DFT results

According to DFT-PBE, GeO8Si2Sn in C2, no. 5 has a density ρ of 3.195 g/cc, an average nearest-neighbor distance of 1.674 Å, a lattice parameter a of 7.291 Å, a b lattice parameter of 7.273 Å, a c-axis lattice parameter of 7.360 Å and a β angle of the conventional unit cell of 90.03 deg.
At the rev-vdW-DF2 level, HfMo2SeTe7W in Pm, no. 6 shows a density ρ of 8.235 g/cc, an average nearest-neighbor distance of 2.709 Å, a lattice parameter a of 6.222 Å, a b lattice parameter of 3.573 Å, a c-axis lattice parameter of 13.84 Å and a β angle of the conventional unit cell of 90.11 deg.
At the DFT-PBE level, the Ba-Ca-Ga compound BaCaGa8 in Cmmm, no. 65 shows a density ρ of 5.497 g/cc, an average nearest-neighbor distance of 2.780 Å, a lattice parameter a of 6.377 Å, a b lattice parameter of 10.88 Å, a c-axis lattice parameter of 6.403 Å and an average nearest-neighbor distance around Ga (CN = 4) of 2.663 Å.
At the DFT-PBEsol level, HfZrSi2O8 in I-4 shows a density ρ of 6.462 g/cc, an average nearest-neighbor distance of 1.737 Å, a lattice parameter a of 4.727 Å, a c-axis lattice parameter of 10.44 Å and an average nearest-neighbor distance around Si (CN = 4) of 1.658 Å.
At the DFT-PBE level, magnesium beryllium oxide (Mg3BeO4) in Cm, no. 8 shows a density ρ of 2.803 g/cc, an average nearest-neighbor distance of 1.821 Å, a lattice parameter a of 11.18 Å, a b lattice parameter of 3.206 Å, a c-axis lattice parameter of 5.500 Å and a β angle of the conventional unit cell of 118.7 deg.
According to DFT-PBEsol, Ge4SiSn3 in P-43m, no. 215 has a density ρ of 5.283 g/cc, an average nearest-neighbor distance of 2.517 Å, a lattice parameter a of 5.963 Å, an average nearest-neighbor distance around Si (CN = 4) of 2.449 Å and an average nearest-neighbor distance around Sn (CN = 4) of 2.630 Å.
According to DFT-PBE, SnO2 in R32 has a density ρ of 3.113 g/cc, an average nearest-neighbor distance of 1.954 Å, a lattice parameter a of 9.489 Å, a c-axis lattice parameter of 9.279 Å and an average nearest-neighbor distance around Sn (CN = 4) of 1.957 Å. In experiments on SnO2 (phase not stated), the density is 6950 kg/m³ (tetragonal).
At the DFT-PBE level, Mg4N8Si3Sn in P3m1, no. 156 shows a density ρ of 3.614 g/cc, an average nearest-neighbor distance of 1.838 Å, a lattice parameter a of 6.385 Å, a c-axis lattice parameter of 5.365 Å, an average Si nearest-neighbor distance of 1.656 Å and an average Sn nearest-neighbor distance of 1.992 Å.